formula, space group, system, functional, remark, result
orthorhombic Sb2Se3, -, "lithium dopant on an antimony site, on the 4c site with 6 Se neighbours at a mean 2.95 Å, with the pure elements as reservoirs", DFT-HSE06, not checked against measurements, formation energy with Fermi level in mid gap -1.30 eV; most stable charge with Fermi level in mid gap -2 e; formation energy with Fermi level at valence band top (charge 0) -0.75 eV; formation energy with Fermi level at valence band top (charge -2) 0.14 eV
CaF2, Fm-3m, Br on F's site, DFT-r2SCAN, -, Bader charge of the Br atom (defect charge +2) 0.47 e; Bader charge of the Br atom (defect charge +1) -0.13 e; Bader charge of the Br atom (defect charge 0) -0.68 e; Bader charge of the Br atom (defect charge -1) -0.70 e
4H-SiC, -, "gold dopant on a silicon site, 4H polytype, charge 0, spin 3/2, on the hexagonal site of Si, about C3v symmetry, nucleus: C with 3 Si at 1.85 to 1.86 Å and 1 Au at 2.12 Å, 2.12 Å from the atom with the most spin, mean of 3 alike", DFT-HSE06, -, isotropic ¹³C hyperfine coupling a 12.0 MHz; axial ¹³C hyperfine coupling b (A∥ = a + 2b) 10.9 MHz; net spin on the atom (in its Voronoi cell) 0.401 electrons; net s spin on the atom (in its PAW sphere) 0.012 electrons; net p spin on the atom (in its PAW sphere) 0.213 electrons
amorphous oxide with a metal composition of In:Ga:Zn = 1:4:1, -, "O atom (neighbours Ga at 1.84 Å (which has 3 O), Ga at 2.11 Å (4 O), Ga at 2.16 Å (6 O), Ga at 2.19 Å (5 O); 2.23 Å from the defect) at an O vacancy holding one H (charge -1; as H on metal; the missing O was bonded to 1 In and 3 Ga; nearest metals Ga at 1.8 Å, Ga at 2.0 Å, In at 2.5 Å, Ga at 2.5 Å and Ga at 3.1 Å)", DFT-r2SCAN, "such values missed their lab check; a learned potential made the glass; metals trap two of the electrons, and in HSE06 such forms are almost never as stable as charge +1; the sign means little, as η is near 1", quadrupole coupling C_Q of ¹⁷O -2.31 MHz; field-gradient asymmetry η 0.91
the aqueous equilibrium [WO4]²⁻ + C9H7NO ⇌ [WO3(C9H6NO)(OH)]²⁻, -, "ligand, in any protonation state: 8-hydroxyquinolinate", PBE0-D3(BJ)/SMD//B3LYP-D4 with 12 explicit outer waters, "not checked against measurements, and ωB97M-V/SMD's mean absolute error on binding constants is 2.5 log units", log10 of the equilibrium constant at 25 °C 2.5
bare (10-10)-oriented β-Si3N4 surface, -, "C atom (in C2H5Zn; bonded to 2 H, C and Zn) of reacted ZnEt2 (split into C2H5Zn (on N) and C2H5 (on Si)), coverage 0.76 per nm²", HSE06 ΔSCF on r2SCAN+rVV10 geometries, "its lab check passed, but had no case like this; other products may be lower", "core-level C 1s binding energy (from the vacuum level of the adsorbate-free surface, calibrated to one measured line) 288.99 eV"
ordered AlSb0.75As0.25, No. 215, "argon interstitial, an ordered alloy", DFT-HSE06, a lower state may be missing; this method missed its lab check, only stable charge 0.00 e
V2N, No. 162, diffusion of interstitial sodium, DFT-r2SCAN, -, Bader charge of Na (in the lowest state) 0.70 e; magnetic moment of Na (in the lowest state) 0 μB; relaxation volume (in the lowest state) 10.3 Å³; shortest Na-V distance (in the lowest state) 2.20 Å; shortest Na-N distance (in the lowest state) 2.27 Å
amorphous oxide of Ga and Zn in the atomic ratio 1:1, -, "Zn atom (bonded to 3 O and 1 H; to 4 O without the defect; 1.84 Å from the defect) at an O vacancy holding one H (charge +1; as H on metal; the missing O was bonded to 2 Ga and 1 Zn; nearest metals Ga at 1.8 Å, Zn at 2.0 Å, Ga at 3.1 Å, Ga at 3.5 Å and Zn at 3.6 Å)", DFT-r2SCAN, "not checked against measurements; a learned potential made the glass; without the cell's charged background, about 0.2 eV higher per unit of positive charge; with the core hole its sign may differ", initial-state Zn 1s binding-energy shift (relative to its element's mean in the defect-free film) 0.77 eV; initial-state Zn 1s binding-energy shift (relative to the same atom without the defect) 0.82 eV
HCl adsorbed on Al-terminated Al3Ta(110) precovered with 8.6 Cl per nm², -, 1.4 nm² cell, rev-vdW-DF2, the surface itself rearranges; the layer has a lower arrangement that the search missed; may include a further rebuilding of the surface, Cl-H bond length within the adsorbate 1.31 Å
freestanding (110)-oriented monoclinic HfO2 (P21/c) thin film with a thickness of 8 cation layers, -, with 3 HCl taken up on each face per 38 Å² cell, one-shot HSE06 on r2SCAN+rVV10 orbitals and geometries, this method missed its lab check; sensitive to the arrangement of H; the k-mesh can miss a band edge, "ionisation energy (from the bulk band edge, mean of both faces) 9.55 eV"
V_O in amorphous In-W-Zn-O (In:W:Zn = 3:1:2 at. ratio), -, mean over sites, HSE06 (relaxed in HSE06), a learned potential made the glass; not checked against measurements, "lowest single-hop barrier (charge +2, the vacancy moves) 0.66 eV"
La(NCO)2⁻ formation through loss of neutral NCO in DEA to gaseous La(NCO)3, -, -, r2SCAN-D4//ωB97X-D3(BJ), not checked against measurements, thermochemical threshold energy at 0 K 3.77 eV
hafnium interstitial in amorphous Ta4N5, -, "relaxed from the largest voids, mean over sites", DFT-r2SCAN, this method missed its lab check; a learned potential made the glass; some hops don't start from their lowest state; some hops end in hardly any well; single hops understate the barrier to diffusion, barrier of the easiest single hop 1.87 eV
cubic In2O3, -, "osmium dopant on an indium site, on the In site with 6 O neighbours at a mean 2.18 Å, net spin 2 μB at charge +3 and 3 μB at charge +2, in a metastable form at charge +3", HISS, -, mass-weighted displacement ΔQ between the charge states (+3/+2) 2.09 amu^½ Å; largest displacement of an atom between the charge states (+3/+2) 0.12 Å
amorphous oxide of In and Zn in the atomic ratio 5:1, -, "H atom (of a hydroxyl; nearest O at 0.970 and 2.03 Å; its O has In at 2.26 Å (which has 6 O), In at 2.38 Å (6 O), In at 2.46 Å (6 O)) at interstitial H (charge -1; as a hydroxyl; nearest metals In at 2.5 Å, In at 2.5 Å, In at 2.6 Å, In at 2.9 Å and In at 2.9 Å)", LAK on r2SCAN geometries, "such values missed their lab check, which had only other elements; a learned potential made the glass; the structure isn't a minimum in HSE06; it may ionize in a larger cell; metals trap two of the electrons, and in HSE06 such forms are almost never as stable as charge +1; includes a lasting rearrangement of the glass", quadrupole coupling C_Q of ²H 0.276 MHz; field-gradient asymmetry η 0.03
reaction Ru(CH2CHCHCH2)(PhEt)* → Ru(PhEt)* + CH2CHCHCH2* on Ru(10-15) precovered with 1.2 PhEt per nm², -, "1.69 nm² cell, PhEt: ethylbenzene", RPBE//rev-vdW-DF2, "an adsorbate's ring lies on the surface, and has nearly left its metal; the barrier may be too high, as the path starts above the reactants' lowest state; the saddle has no imaginary mode on a rigid slab", activation barrier from the adsorbed reactant 0.41 eV
"hydrogen interstitial defect in a-In-Zn-O, In/Zn = 1/2", -, "156-atom sample no. 6, Fermi level at the conduction band minimum, against ½H2", HISS, "a learned potential made the glass; the activation energy is too high, to judge by measurements", lowest formation energy plus long-range migration barrier (charge +1) 0.46 eV
surface reaction MoOBr2_ads → MoBr2_ads + O_ads on tetragonal MoSi2(110) terminated by both Mo and Si atoms, -, -, RPBE//rev-vdW-DF2, this method puts whole depositions too far uphill, reaction energy (each species adsorbed separately) 0.18 eV
"Si(100)-(2×1), with one H on each dimer atom, then modified (H replaced by Cl: 1.7 per nm²)", -, "recoil ejection of SiCl from the surface, kick along the outward normal to the group SiCl as a whole, which has 3 Si-Si bonds to the surface and whose Si lies 1.95 Å below the highest atom, 1.18 nm² cell at 0 K", RPBE on r2SCAN geometries, the same calculation in r2SCAN missed its lab check on differences between elements' cohesive energies, frozen-atom removal energy (to take neutral SiCl far away with every atom frozen) 5.52 eV
C at the coincidence interface of Cu(111) with C-terminated 3C-SiC(-1-1-1), -, "one solute atom per 0.72 nm², matched at 13:9 surface cells, rotated by 13.9°, SiC strained by -1.4% and -1.4%", RPBE, "the same calculation in r2SCAN missed its lab check; an idealized interface, with no sites tried inside the SiC; includes a transfer of charge that parted faces wouldn't have", Rice-Wang change in the work of separation per solute atom (negative if embrittling) (solute on the SiC fracture surface) 0.04 eV
amorphous oxide of Ga and Zn in the atomic ratio 2:1, -, "Zn atom (bonded to 4 O; 2.52 Å from the defect) at interstitial H (charge -1; as a hydroxyl; nearest metals Ga at 2.5 Å, Zn at 2.5 Å, Zn at 2.5 Å, Zn at 2.6 Å and Ga at 2.7 Å)", HSE06 on r2SCAN geometries, such values missed their lab check; a learned potential made the glass; metals trap two of the electrons; includes a lasting rearrangement of the glass, quadrupole coupling C_Q of ⁶⁷Zn 22.6 MHz
amorphous oxide with a metal composition of In:Ga:Zn = 1:3:6, -, O atom (of those within 4 Å) whose 1s level changes most at an O vacancy (charge 0), HSE06 on r2SCAN geometries, such values missed their lab check; a learned potential made the glass; some sites may ionize in a larger cell; some sites include a lasting rearrangement of the glass, "size of the quadrupole coupling C_Q of ¹⁷O (mean over the 9 sites where it's bonded to 1 Ga and 3 Zn) 3.11 MHz; size of the quadrupole coupling C_Q of ¹⁷O (mean over the 5 sites where it's bonded to 1 In, 1 Ga and 2 Zn) 2.68 MHz; size of the quadrupole coupling C_Q of ¹⁷O (mean over the 3 sites where it's bonded to 1 In and 3 Zn) 3.48 MHz"
Co substituting for W at the (112)[1-10] symmetric tilt grain boundary in C11b WSi2, -, one solute atom per 0.82 nm², RPBE, not checked against measurements, segregation energy from a substitutional site in bulk WSi2 (negative if bound) (most stable site) -0.56 eV
N vacancy with 2 H atoms added near the interface between Al2O3 and GaN(0001), -, "4.1 Å into the GaN from interface 1, the Ga face, (0001), of GaN against Al2O3", HISS, one site in one model; shallow levels aren't counted, stable charge with the Fermi level at the VBM of GaN 3 e; stable charge with the Fermi level at the CBM of GaN -1 e
amorphous In-Ga oxide (In:Ga = 2:1), -, "O atom (bonded to 3 In and 1 Ga; 3.78 Å from the defect) at an O vacancy (charge +2; the missing O was bonded to 2 In and 1 Ga; nearest metals Ga at 2.0 Å, In at 2.3 Å, In at 2.5 Å, Ga at 2.7 Å and In at 3.0 Å)", HSE06 on r2SCAN geometries, such values missed their lab check; a learned potential made the glass, quadrupole coupling C_Q of ¹⁷O -2.78 MHz
amorphous In-Zn oxide (In:Zn = 1:3), -, "Zn atom (bonded to 4 O; 2.33 Å from the defect) at interstitial H (charge +1; as a hydroxyl; nearest metals Zn at 2.3 Å, In at 2.5 Å, In at 2.5 Å, In at 2.7 Å and In at 2.8 Å)", HSE06 on r2SCAN geometries, such values missed their lab check; a learned potential made the glass, quadrupole coupling C_Q of ⁶⁷Zn -17.9 MHz
Ru at the Σ9 (221)[1-10] symmetric tilt boundary in face-centred cubic Rh, -, "substituting for Rh, 1.15 solute atoms per nm²", r2SCAN + Landauer transport, this method missed its lab check on pure metals' clean boundaries; may not be converged, specific resistance added to the clean boundary's 0.018 fΩ m²; specific resistance 0.422 fΩ m²; mean electron reflection probability 48.8 %; Landauer conductance per area 1.155 ×10¹⁵ S/m²
amorphous In-Ga-Zn oxide (In:Ga:Zn = 10:1:1), -, "Zn atom (bonded to 4 O; 2.81 Å from the defect) at interstitial H (charge +1; as a hydroxyl; nearest metals In at 2.8 Å, Zn at 2.8 Å, In at 2.9 Å, Ga at 3.4 Å and In at 3.7 Å)", LAK on r2SCAN geometries, such values missed their lab check; a learned potential made the glass; includes a lasting rearrangement of the glass, quadrupole coupling C_Q of ⁶⁷Zn 32.2 MHz
ordered Hf0.5Zr0.5O2, No. 7, "gallium dopant on a hafnium site adjacent to a tantalum dopant on a hafnium site, an ordered alloy, in its lowest form at each charge", DD-r2SCAN, not checked against measurements, "lowest principal value of the elastic dipole (positive if it expands the crystal) (charge -2, Fermi level at the valence band top) -3.8 eV; middle principal value of the elastic dipole (positive if it expands the crystal) (charge -2, Fermi level at the valence band top) 8.7 eV; highest principal value of the elastic dipole (positive if it expands the crystal) (charge -2, Fermi level at the valence band top) 12.7 eV"
thermal Co(EtCp)2/O3 process depositing Co on Co(0001), -, "doses: 10 Pa for 2 s then 100 Pa for 10 s, with 5 s purges", a mean-field microkinetic model on optB88-vdW//rev-vdW-DF2 (worse than guessing on published processes), "this model missed its lab check; the growth of metal is probably false, as such processes give oxides; the model has no sink for the precursor's carbon, so any that stays limits growth; saturation is unsure, as dense layers rebuild the surface; no growth of Co, with solid Co3O4 favoured; that may be false, as this functional puts deposition too far uphill", net Co growth per cycle (100 °C) 0.00 atoms/nm²; net Co growth per cycle (200 °C) 0.00 atoms/nm²
clean (111) surface of iridium, -, "C atom (bonded to O and 2 C, and to Ir of the surface; C-O 1.44 Å, C-C 1.50 to 1.51 Å, C-surface Ir 2.18 Å; one of 2 alike) of intact adsorbed Ir(acac)3, coverage 0.63 per nm²", r2SCAN ΔSCF on r2SCAN+rVV10 geometries, "its lab check passed, but had no case like this", "core-level C 1s binding energy (from the Fermi level, calibrated to one measured line) 285.10 eV"